DFT results

When WVN (P3m1) is calculated with r2SCAN meta-GGA, the volume is 11.3 Å³/atom.